Computed values

pair of neutral K and In atoms in vacuum, energy: CM frame, scattering: classical, potential: repulsive part, state: lowest found / scalar-relativistic CCSD(T) (remark: not checked against measurements) / σMT(E = 100 eV) 4.54 Å² / σMT(E = 300 eV) 2.64 Å² / σMT(E = 1000 eV) 1.39 Å² / σMT(E = 3000 eV) 0.685 Å²
N on O's site in amorphous In-Ga-Zn oxide (In:Ga:Zn = 1:1:4), charge -1, as a nitride ion, with N bonded to Ga at 1.84 Å, Ga at 1.85 Å, Zn at 1.94 Å, Zn at 2.09 Å / r2SCAN (remark: a learned potential made the glass) / highest harmonic wavenumber of the defect with the host atoms frozen 768 1/cm / net Bader charge of that nitrogen atom -1.62 e
SiClI2(ads) → SiClI(ads) + I(ads) on Si-terminated NbSi2(10-12) / harmonic transition-state theory on rev-vdW-DF2 (remark: this method missed its lab check on barriers) / log10(kf/s⁻¹) at 200 °C 11.7 / log10(kf/s⁻¹) at 300 °C 11.9 / log10(kf/s⁻¹) at 400 °C 12.0 / log10 of the backward rate constant in site⁻¹ s⁻¹ at 300 °C and unit coverages 7.3
gas-phase dissociative electron attachment e⁻ + SiMe2Br2 → SiMe2Br + Br⁻ / CCSD(T)//ωB97X-D3(BJ) (remark: not checked against measurements) / thermochemical threshold at 0 K 0.87 eV
self-trapped holes (a peroxide at charge +2) in amorphous In-Zn oxide (In:Zn = 5:1), on atoms within a few Å of an O site at the top of the valence band, originally bonded to Zn at 1.87 Å, Zn at 1.88 Å, In at 2.07 Å, Fermi level at the conduction band minimum, against the perfect film / r2SCAN (remark: a learned potential made the glass; not checked against measurements, and a related check on crystals missed; a single hole may be bound too weakly; one site in one model; the holes would rather be in the valence band) / E_form, charge state +1 0.92 eV
gas-phase ion-pair formation e⁻ + GeH3(iBu) → GeH3⁻ + iBu⁺ (rearranged) + e⁻ / PBE0-D3(BJ)//ωB97X-D3(BJ) (remark: not checked against measurements) / thermochemical threshold at 0 K 7.96 eV
an isolated pair of neutral Mo and Ru atoms, lowest electronic state found, head-on collision, by centre-of-mass energy / scalar-relativistic LDA (remark: not checked against measurements) / closest-approach distance at 1 eV 1.563 angstrom / closest-approach distance at 3 eV 1.530 angstrom / closest-approach distance at 10 eV 1.444 angstrom / closest-approach distance at 30 eV 1.308 angstrom / closest-approach distance at 100 eV 1.105 angstrom / closest-approach distance at 300 eV 0.901 angstrom
Co_4 on single-layer MoSe2 / r2SCAN+rVV10 (remark: this method missed its lab check; reactions weren't searched for, so a lower one may exist) / energy of the surface-bond-breaking configuration relative to the lowest-energy intact configuration -2.73 eV
one Re atom on free-standing monolayer h-BN with a single B vacancy whose 3 rim atoms are replaced by O / RPBE on r2SCAN+rVV10 geometries (remark: the same calculation in r2SCAN+rVV10 missed its lab check; a second code binds it more weakly) / binding energy at the global-minimum site with respect to the free atom, positive if bound -0.07 eV
low-density amorphous InGaZnO4 (5.53 g/cm³), Zn atom (neighbours O at 1.93, 1.99 and 2.04 Å; H at 1.76 Å; nearest metal Zn at 3.02 Å; 1.76 Å from the defect) at an O vacancy holding two H (charge +2; as one H on metal and a hydroxyl; the missing O was bonded to 1 In, 1 Ga and 1 Zn; nearest metals Zn at 1.9 Å, In at 2.1 Å, Ga at 2.7 Å, Zn at 3.4 Å and Zn at 3.4 Å) / HSE06 on r2SCAN geometries (remark: such values missed their lab check; a learned potential made the glass) / electric quadrupole interaction constant C_Q(⁶⁷Zn) -20.3 MHz / quadrupole asymmetry parameter η 0.42
a-Ta2O5 functionalized with OH at 4.7 groups/nm², Hf atom (in Cl2HHfO; bonded to O and 2 Cl, and to 3 O of the surface) of the adsorbed product of the step O-HfCl3* + H2O → O-HfCl2(OH)* + HCl (earlier: HfCl4 binds at O-H and loses Cl as HCl), surface concentration Γ = 0.79 nm⁻² / PBEsol ΔSCF on r2SCAN+rVV10 geometries (remark: its lab check passed, but had no case like this; one small patch, and a learned potential made the glass; the surface is metastable, as it has a lower form; its calibration, in a metal, may not carry over; the product may have lower forms; less sure for a transition metal in a compound) / EB(Hf 4f7/2) (adsorbate-free surface E_vac = 0, calibrated to one experimental line) 21.29 eV
CNH2/NiSi2(111) (Si-terminated) / RPBE//rev-vdW-DF2 (remark: the same calculation in rev-vdW-DF2 missed its lab check) / formation energy w.r.t. CH4(g) + NH3(g) + H2(g) 3.03 eV
Si dangling bond (backed by three N) with added H near the interface of SiO2 on Si3N4 (model 2), at a depth of 2.4 Å in amorphous Si3N4 from interface 2 / HSE06 (remark: one site in one model; shallow levels aren't counted; a lower structure may be missing) / stable charge q between the valence and conduction band edges of a-Si3N4 0.00 e
an isolated pair of neutral Ge and Tc atoms, lowest electronic state found, relative to the separate atoms / scalar-relativistic CCSD(T) (remark: not checked against measurements) / interaction potential at an internuclear distance of 0.45 Å 2908.7 eV / interaction potential at an internuclear distance of 0.5 Å 2126.7 eV / interaction potential at an internuclear distance of 0.6 Å 1112.8 eV / interaction potential at an internuclear distance of 0.7 Å 626.6 eV / interaction potential at an internuclear distance of 0.8 Å 377.5 eV / interaction potential at an internuclear distance of 0.9 Å 236.9 eV
NH2/NH-terminated amorphous Si3N4 (4.3 NH2/nm², 4.3 NH/nm²), reaction C6H5S* + H2O → PhSH + OH* at a full inhibitor layer of benzenethiol (bound by PhSH + NH2* → C6H5S* + NH3; 3.4 per nm²), surface cell area 1.16 nm² / optB88-vdW//r2SCAN+rVV10 (remark: r2SCAN+rVV10 missed its lab check on layers' densities and losses; its edge-sharing tetrahedra may be unusually reactive; one patch of a glass that a learned potential made; the slab has a lower form) / activation energy Ea referenced to the adsorbed state 1.13 eV / transition-state energy relative to the separated reactants 0.81 eV / ΔEr for forming the adsorbed products from the non-interacting reactants -0.74 eV / reaction energy including product desorption, relative to the separated reactants 0.09 eV / gaseous product desorption energy 0.83 eV
a free-standing (010) film of 8 cation layers cut from monoclinic (P21/c) ZrO2, bare / r2SCAN+rVV10 (remark: the same calculation in HSE06 missed its lab check; the k-mesh can miss a band edge) / ionisation potential from the bulk valence band maximum averaged over the two faces 8.08 eV
gaseous tetraethoxotitanium (Ti(OEt)4), Ti atom (bonded to 4 O), isolated molecular species / HSE06 ΔSCF on r2SCAN+rVV10 geometries (remark: its calibration, in a metal, may not carry over; less sure for a transition metal in a compound) / titanium 2p3/2 ionisation energy referred to the vacuum level and calibrated against one measured line 462.63 eV
missing O atom near the interface of a HfO2 film on Si(001), 1.0 Å into the amorphous HfO2 from interface 2, the lower (001) face of Si against HfO2, at a site bonded to 1 Hf + 1 Si / HSE06 (remark: one site in one model) / net spin moment, q = +1 1 Bohr magnetons / shortest Si–Hf separation across the vacancy, charge state +1 3.45 angstrom / maximum on-site spin moment from Hirshfeld partitioning, on Si, charge state +1 0.46 Bohr magnetons
reaction Al(N(CH3)2)3* + TiCpCl3* → Al(N(CH3)2)3Cl* + TiCpCl2* on Al-terminated γ-TiAl(110) / rev-vdW-DF2 (remark: this method puts whole depositions too far uphill) / reaction energy with each species adsorbed separately -0.98 eV
Re (P63/mmc), Sb on Re's site at the I2 stacking fault on (0001) / r2SCAN (remark: this method missed its lab check; the reference site may not be converged) / Δγ per 1% of sites (dilute random solution estimate) 7.9 mJ/m²
α-quartz SiO2 (P3221), Sc on Si's site, charge 0, spin 1/2, about C1 symmetry, nucleus: Si with 4 O at 1.59 to 1.67 Å, 1.67 Å from the atom with the most spin / r2SCAN on HSE06 geometries (remark: HSE06, which gave the structure, may spread the hole too far; the isotropic part lacks core polarization) / ²⁹Si Fermi contact term 31.2 MHz / axial spin-dipolar term b of the ²⁹Si A-tensor (A∥ = a_iso + 2b) -0.67 MHz
gas-phase electron-impact dissociative ionization VO2(OH) + e⁻ → O⁺ + VO(OH) + 2e⁻ / CCSD(T)//ωB97X-D3(BJ) (remark: not checked against measurements; a large triples correction) / thermochemical threshold at 0 K 19.56 eV
SiO2 on the polar faces of 4H-SiC (model 2), Si dangling bond (backed by three C) with added F (charge 0; 0.1 Å into the 4H-SiC from the interface at the Si face (0001) of 4H-SiC; nearest its centre are Si at 0.8 Å, F at 0.8 Å and C at 2.2 Å) in a stack / PBEsol on HSE06 geometries (remark: atoms' shifts narrowly missed their lab check; one small model of the interface) / mean initial-state O 1s core-electron binding energy shift (ΔCEBE) induced by the defect on 2 atoms lying 3.1 Å from its centre, the higher in value of 2 classes at that radius -0.06 eV / defect-induced initial-state Si 2p binding-energy shift averaged over 2 atoms 3.1 Å from the defect center 0.04 eV / change in initial-state Si 2p binding energy caused by the defect at one atom 3.2 Å from its centre -0.05 eV / change in initial-state O 1s binding energy caused by the defect at one atom 3.3 Å from its centre -0.13 eV / change in initial-state Si 2p binding energy caused by the defect at one atom 3.4 Å from its centre -0.03 eV / change in initial-state Si 2p binding energy caused by the defect at one atom 3.5 Å from its centre -0.07 eV
homogeneous gas-phase protolytic reaction between ZrF4 and HCOOH producing Zr(HCOO)F3 and HF / ωB97X-D3(BJ) / length of the first reactant's zirconium–fluorine bond undergoing reaction 1.90 angstrom / MBO of the reacting Zr–F bond in reactant 1 0.92 / atomic charge of Zr in the first reactant from Hirshfeld population analysis 1.06 e / second reactant's reacting H–O bond length 0.97 angstrom / Mayer bond index for the H-O bond that reacts in the second reactant 0.95
hydrolysis of the Si–H bond of Si(OH)F2-H in water, associative pathway in pure water, 3 extra explicit H2O / ωB97M-V/C-PCM//B3LYP-D4 (remark: this method missed its lab check; the change with temperature is unreliable) / log10 of the Eyring rate constant per bond (s⁻¹) in pure water at 80 °C -0.9 / log10 of the Eyring rate constant per bond (s⁻¹) in pure water at 160 °C 0.3
SiGe (F-43m) with P on 3.12% of the Si sites (7.3×10²⁰ cm⁻³), ordered alloy, periodic array of neutral dopants, at the undoped r2SCAN lattice, no spin-orbit coupling / TASK on r2SCAN geometries (remark: not checked against measurements) / L-valley energy relative to the conduction band minimum in the undoped host 0.541 eV / dopant-induced change in the L-valley offset from the conduction band edge -0.021 eV
free-standing (001) slab of polar orthorhombic (Pca21) HfO2 with 6 cation layers, polar axis c, 1×2 cell, with 2 × (OH⁻ added on the positive face and H⁺ added on the negative face), doped with 1 Al for Hf and 1 interstitial H per 52 Å² cell, dopants in the outermost cation layer at the polarization's negative face / one-shot HSE06 on r2SCAN+rVV10 orbitals and geometries (remark: not checked against measurements; sensitive to the arrangement of H; the k-mesh can miss a band edge) / IP of the P+ surface 7.46 eV / ionization energy of the negative polar surface 7.57 eV / χ (P⁺ surface) 1.97 eV / P− surface electron affinity 2.08 eV / computed band gap (counting any surface states) 5.49 eV
Fe adatom on a free-standing 1H-WS2 monolayer containing a single top-layer S vacancy, adatom site after deposition from below / r2SCAN+rVV10 / net Bader charge of Fe 0.75 e / Hirshfeld spin moment of Fe 2.70 Bohr magnetons / total magnetic moment 2 Bohr magnetons / distance of closest approach between Fe and S atoms 2.24 angstrom / distance of closest approach between Fe and W atoms 2.79 angstrom
pair of neutral Zn and Ag atoms in vacuum, most stable electronic state found within the spin-unrestricted approach / scalar-relativistic r2SCAN / number of unpaired electrons (nα − nβ) at r = 0.7 Å 1 / number of unpaired electrons (nα − nβ) at r = 0.8 Å 1 / number of unpaired electrons (nα − nβ) at r = 0.9 Å 3 / number of unpaired electrons (nα − nβ) at r = 1 Å 3 / number of unpaired electrons (nα − nβ) at r = 1.1 Å 1 / number of unpaired electrons (nα − nβ) at r = 1.2 Å 1
WO2Br2/W(110) / detailed balance with unit sticking on r2SCAN+rVV10//rev-vdW-DF2 (remark: the same calculation in rev-vdW-DF2 missed its lab check on binding energies; a bond is so stretched that an adsorbate may be little more than its pieces) / desorption rate constant at 200 °C, log10(k/s⁻¹) -37.9 / desorption rate constant at 300 °C, log10(k/s⁻¹) -28.1 / desorption rate constant at 400 °C, log10(k/s⁻¹) -21.3
zinc-blende SiGe (F-43m), silicon-site vacancy neighboring the hydrogen interstitial, ordered alloy, ground-state structure in each charge state / HSE06 (remark: not checked against measurements) / minimum eigenvalue of the elastic dipole tensor P(q = +1), electron chemical potential at the VBM (positive for a defect that expands the host) -5.8 eV / middle principal elastic dipole moment at charge +1, Fermi level at VBM (sign convention: positive expands the crystal) -5.8 eV / largest elastic dipole eigenvalue at charge +1, Fermi energy at the valence-band maximum (positive if the lattice expands) 8.0 eV
amorphous SiCN:H dielectric whose H atomic fraction is 39% (represented by Si36N22C28H54), reaction Si-N + H2S → Si-SH + H-N of one molecule with one Si-N bond, at one 1.73 Å bond picked as typical, with the attacked Si bonded to 2 N and 2 C, and the leaving N to 1 H and 2 Si at angles of 121° and 123° to the bond, before the molecule comes / r2SCAN+rVV10 (remark: the glass is a bond-switching model) / partial charge of the attacked silicon from Bader analysis 2.97 e / Bader effective charge of the departing N atom -1.98 e